DFT results

Within DFT (PBEsol), TaCoIr (Pmm2) is found to have a volume per atom of 14 Å^3/atom.